{"formula": "fcc LaH3", "xc": "r²SCAN shifted to the HSE06 gap", "refractive index at long wavelengths": 3.04, "electronic permittivity": 9.22, "refractive index at 589 nm": 3.26, "onset of direct absorption at 1 per μm [eV]": 0.77, "calculated onset above band gap [eV]": 0.51, "onset of direct absorption at 10 per μm [eV]": 1.96}
{"formula": "Ca3B2N4", "sg": "Immm", "xc": "r²SCAN shifted to the HSE06 gap", "refractive index at long wavelengths": 2.03, "electronic permittivity": 4.14, "refractive index at 589 nm": 2.10, "birefringence at long wavelengths": 0.301, "birefringence at 589 nm": 0.348, "onset of direct absorption at 1 per μm [eV]": 4.26}
{"formula": "NaInSnF6", "sg": "#102", "xc": "r²SCAN shifted to the HSE06 gap", "refractive index at long wavelengths": 1.60, "electronic permittivity": 2.57, "refractive index at 589 nm": 1.64, "birefringence at long wavelengths": 0.017, "birefringence at 589 nm": 0.016, "Abbe number": 24}
{"formula": "Cs2SBr6", "sg": "#225", "xc": "r²SCAN+rVV10 shifted to the HSE06 gap", "refractive index at long wavelengths": 2.38, "electronic permittivity": 5.68, "refractive index at 589 nm": 2.79, "onset of direct absorption at 1 per μm [eV]": 2.46, "calculated onset above band gap [eV]": 0.28, "onset of direct absorption at 10 per μm [eV]": 2.56}
{"formula": "C12H9ClFNO3", "sg": "#2", "xc": "r²SCAN+rVV10 shifted to the HSE06 gap", "refractive index at long wavelengths": 1.85, "electronic permittivity": 3.42, "refractive index at 589 nm": 1.92, "birefringence at long wavelengths": 0.526, "birefringence at 589 nm": 0.624, "Abbe number": 14}
{"formula": "BaAgF5", "sg": "#15", "xc": "r²SCAN shifted to the HSE06 gap", "refractive index at long wavelengths": 1.76, "electronic permittivity": 3.11, "refractive index at 589 nm": 1.85, "birefringence at long wavelengths": 0.374, "birefringence at 589 nm": 0.492, "onset of direct absorption at 1 per μm [eV]": 3.14}
{"formula": "Ba4Ga4SnSe12", "sg": "#114", "xc": "r²SCAN+rVV10 shifted to the HSE06 gap", "refractive index at long wavelengths": 2.46, "electronic permittivity": 6.04, "refractive index at 589 nm": 2.65, "birefringence at long wavelengths": 0.074, "birefringence at 589 nm": 0.109, "onset of direct absorption at 1 per μm [eV]": 2.47}
{"formula": "Na2MnZr2S6", "sg": "#12", "xc": "r²SCAN shifted to the HSE06 gap", "refractive index at long wavelengths": 2.49, "electronic permittivity": 6.20, "refractive index at 589 nm": 2.83, "birefringence at long wavelengths": 0.323, "birefringence at 589 nm": 0.678, "onset of direct absorption at 1 per μm [eV]": 2.18}
{"formula": "Tl3Mg2USe6", "sg": "C2/m", "xc": "r²SCAN+rVV10 shifted to the HSE06 gap", "refractive index at long wavelengths": 2.92, "electronic permittivity": 8.55, "refractive index at 589 nm": 3.47, "birefringence at long wavelengths": 0.214, "birefringence at 589 nm": 0.410, "onset of direct absorption at 1 per μm [eV]": 1.87}
{"formula": "Tl3PmDy2S6", "sg": "#12", "xc": "r²SCAN+rVV10 shifted to the HSE06 gap", "refractive index at long wavelengths": 2.59, "electronic permittivity": 6.73, "refractive index at 589 nm": 2.78, "birefringence at long wavelengths": 0.064, "birefringence at 589 nm": 0.081, "onset of direct absorption at 1 per μm [eV]": 3.10}
{"formula": "Y2NBr2Cl", "sg": "C2/m", "xc": "r²SCAN+rVV10 shifted to the HSE06 gap", "refractive index at long wavelengths": 2.06, "electronic permittivity": 4.25, "refractive index at 589 nm": 2.12, "birefringence at long wavelengths": 0.059, "birefringence at 589 nm": 0.069, "Abbe number": 24}
{"formula": "Li4PuO4", "sg": "#12", "xc": "r²SCAN shifted to the HSE06 gap", "refractive index at long wavelengths": 1.81, "electronic permittivity": 3.26, "refractive index at 589 nm": 1.84, "birefringence at long wavelengths": 0.122, "birefringence at 589 nm": 0.138, "Abbe number": 34}
{"formula": "Sr2PbSe3", "sg": "Immm", "xc": "r²SCAN shifted to the HSE06 gap + spin-orbit coupling", "refractive index at long wavelengths": 2.72, "electronic permittivity": 7.38, "refractive index at 589 nm": 3.61, "birefringence at long wavelengths": 0.340, "birefringence at 589 nm": 1.800, "onset of direct absorption at 1 per μm [eV]": 2.09}
{"formula": "Sr2ZnPN", "sg": "#11", "xc": "r²SCAN shifted to the HSE06 gap", "refractive index at long wavelengths": 2.64, "electronic permittivity": 6.95, "refractive index at 589 nm": 3.04, "birefringence at long wavelengths": 0.305, "birefringence at 589 nm": 0.590, "onset of direct absorption at 1 per μm [eV]": 2.19}
{"formula": "Hg2Zn2O2(SeO4)2·H2O", "sg": "Pbcm", "xc": "r²SCAN shifted to the HSE06 gap", "refractive index at long wavelengths": 1.87, "electronic permittivity": 3.51, "refractive index at 589 nm": 1.91, "birefringence at long wavelengths": 0.070, "birefringence at 589 nm": 0.076, "Abbe number": 34}
{"formula": "Cs3Ge2Br7", "sg": "#139", "xc": "r²SCAN+rVV10 shifted to the HSE06 gap", "refractive index at long wavelengths": 2.32, "electronic permittivity": 5.37, "refractive index at 589 nm": 2.70, "birefringence at long wavelengths": 0.288, "birefringence at 589 nm": 0.590, "onset of direct absorption at 1 per μm [eV]": 1.44}
{"formula": "TlPb2PuBr8", "sg": "#10", "xc": "r²SCAN+rVV10 shifted to the HSE06 gap", "refractive index at long wavelengths": 1.95, "electronic permittivity": 3.81, "refractive index at 589 nm": 2.00, "birefringence at long wavelengths": 0.045, "birefringence at 589 nm": 0.045, "Abbe number": 25}
{"formula": "2H-TaS2", "xc": "r²SCAN+rVV10 shifted to the HSE06 gap", "refractive index at long wavelengths": 5.23, "electronic permittivity": 27.4, "refractive index at 589 nm": 2.68, "birefringence at long wavelengths": 2.925, "birefringence at 589 nm": 0.874, "onset of direct absorption at 1 per μm [eV]": 0.47}
{"formula": "KAg2SbS3", "sg": "P-1", "xc": "r²SCAN shifted to the HSE06 gap", "refractive index at long wavelengths": 2.47, "electronic permittivity": 6.10, "refractive index at 589 nm": 2.69, "birefringence at long wavelengths": 0.175, "birefringence at 589 nm": 0.243, "onset of direct absorption at 1 per μm [eV]": 2.74}
{"formula": "Rb2ThBr2Cl4", "sg": "#139", "xc": "r²SCAN+rVV10 shifted to the HSE06 gap", "refractive index at long wavelengths": 1.73, "electronic permittivity": 2.99, "refractive index at 589 nm": 1.76, "birefringence at long wavelengths": 0.024, "birefringence at 589 nm": 0.027, "Abbe number": 37}
{"formula": "Y2O2(CO3)", "sg": "C2/c", "xc": "r²SCAN shifted to the HSE06 gap", "refractive index at long wavelengths": 1.83, "electronic permittivity": 3.35, "refractive index at 589 nm": 1.85, "birefringence at long wavelengths": 0.038, "birefringence at 589 nm": 0.039, "Abbe number": 54}
{"formula": "TlBH4", "sg": "#216", "xc": "r²SCAN shifted to the HSE06 gap + spin-orbit coupling", "refractive index at long wavelengths": 1.91, "electronic permittivity": 3.65, "refractive index at 589 nm": 1.97, "Abbe number": 21, "onset of direct absorption at 1 per μm [eV]": 4.47, "calculated onset above band gap [eV]": 0.04}
{"formula": "NaFeTi3O8", "sg": "Cm", "xc": "r²SCAN+U shifted to the HSE06 gap", "refractive index at long wavelengths": 2.20, "electronic permittivity": 4.83, "refractive index at 589 nm": 2.29, "birefringence at long wavelengths": 0.053, "birefringence at 589 nm": 0.062, "Abbe number": 19}
{"formula": "LiBiMnCl6", "sg": "#163", "xc": "r²SCAN+U+rVV10 shifted to the HSE06 gap", "refractive index at long wavelengths": 1.97, "electronic permittivity": 3.87, "refractive index at 589 nm": 2.02, "birefringence at long wavelengths": 0.053, "birefringence at 589 nm": 0.058, "Abbe number": 24}
{"formula": "LiAl(SO4)2", "sg": "#12", "xc": "r²SCAN shifted to the HSE06 gap", "refractive index at long wavelengths": 1.60, "electronic permittivity": 2.57, "refractive index at 589 nm": 1.61, "birefringence at long wavelengths": 0.020, "birefringence at 589 nm": 0.020, "Abbe number": 92}
{"formula": "Lu2CAt2", "sg": "P-3m1", "xc": "r²SCAN+rVV10 shifted to the HSE06 gap", "refractive index at long wavelengths": 2.93, "electronic permittivity": 8.58, "refractive index at 589 nm": 3.11, "birefringence at long wavelengths": 0.301, "birefringence at 589 nm": 0.163, "onset of direct absorption at 1 per μm [eV]": 1.74}
{"formula": "RaCN2", "sg": "R-3m", "xc": "r²SCAN shifted to the HSE06 gap", "refractive index at long wavelengths": 1.78, "electronic permittivity": 3.15, "refractive index at 589 nm": 1.81, "birefringence at long wavelengths": 0.403, "birefringence at 589 nm": 0.441, "Abbe number": 32}
{"formula": "Li4Ta3NbO12", "sg": "#146", "xc": "r²SCAN shifted to the HSE06 gap", "refractive index at long wavelengths": 2.10, "electronic permittivity": 4.43, "refractive index at 589 nm": 2.16, "birefringence at long wavelengths": 0.038, "birefringence at 589 nm": 0.041, "Abbe number": 29}
{"formula": "ZnCr2O(PO4)2", "sg": "#62", "xc": "r²SCAN+U shifted to the HSE06 gap", "refractive index at long wavelengths": 1.82, "electronic permittivity": 3.31, "refractive index at 589 nm": 1.85, "birefringence at long wavelengths": 0.058, "birefringence at 589 nm": 0.061, "Abbe number": 39}
{"formula": "K2Te", "sg": "#225", "xc": "r²SCAN+rVV10 shifted to the HSE06 gap", "refractive index at long wavelengths": 1.87, "electronic permittivity": 3.51, "refractive index at 589 nm": 1.99, "Abbe number": 9.3, "onset of direct absorption at 1 per μm [eV]": 3.06, "calculated onset above band gap [eV]": 0.06}
{"formula": "CaFe2Sb2(PO4)6", "sg": "#148", "xc": "r²SCAN+U shifted to the HSE06 gap", "refractive index at long wavelengths": 1.70, "electronic permittivity": 2.88, "refractive index at 589 nm": 1.72, "birefringence at long wavelengths": 0.015, "birefringence at 589 nm": 0.016, "Abbe number": 36}
{"formula": "C14H12N2O6Zn", "sg": "#15", "xc": "r²SCAN+rVV10 shifted to the HSE06 gap", "refractive index at long wavelengths": 1.89, "electronic permittivity": 3.58, "refractive index at 589 nm": 2.00, "birefringence at long wavelengths": 0.080, "birefringence at 589 nm": 0.164, "Abbe number": 8.9}